DFT results

Formula, Symmetry, Method, Magnetization M [Bohr magnetons per atom]
LaCe2MoN5, I4/mcm, r²SCAN, 0.00